Computed values

| Compound | Space group | System | Method | Remark | Result |
|---|---|---|---|---|---|
| Tl₂PdClBr₃ | #38 | neutral Cl_{Tl}, 28-atom supercell, referenced to the pure elements | DFT-HSE06 | doubtful: it includes the strain energy of another functional's geometry | ΔE_f 3.03 eV |
| BaSeS | #63 | 2D sheet, 3 layers thick | GLLB-SC | - | calculated smallest valence-to-conduction band gap at the same k-point 2.521 eV |
| HfSnO₄ | #31 | La_{Hf}, 1/4 substitution | DFT-PBEsol | doubtful | net spin magnetic moment per cell 0.267 Bohr magnetons; largest on-site spin moment 0.029 Bohr magnetons |
| Ca3Ga3Si2TaO14 | P321 | Cl substituting for O (next to 1 Ga and 1 Si), 1 in 28 | r²SCAN+D3(BJ) | - | ΔE_sub 5.17 eV |